At the DFT (r2SCAN) level, CsReH7 (space group P4/mmm) shows an E_form of -0.13 eV atom⁻¹. At the DFT (r2SCAN) level, La2MoO6 (space group P-3m1) shows a mass per unit volume of 7.02 g/cm^3, a decomposition energy ΔEd (compound minus competing phases) of 133 meV/atom and an E_coh per atom of 6.44 eV atom⁻¹. According to r2SCAN+rVV10, cubic TiTaNbMo (space group No. 216) has a V/N of 16.8 Å³ per atom. According to DFT-PBE, tetragonal CsAcCl4 (space group No. 141) (spin polarization neglected) has a V/N of 34.7 Å³ per atom. At the r2SCANh level, Sillén X1 phase BaBiO2Br shows an E_form of -2.14 eV atom⁻¹. According to DFT (r2SCAN), tetragonal KCo2Se2 (space group No. 139) has a V/N of 20.8 Å³ per atom. At the DFT-PBE level, orthorhombic Er3Ir11B4 (space group No. 65) shows a compression modulus of 240 GPa. At the DFT (r2SCAN) level, trigonal BaEuBe2Si2 (space group No. 164) shows a highest magnetic moment on any atom of 6.71 Bohr magnetons, a Js of 0.00 T, a magnitude of the spin polarisation P at the Fermi energy of 0.0 % and an E(lowest non-FM order) − E(FM) of -10 meV per magnetic atom.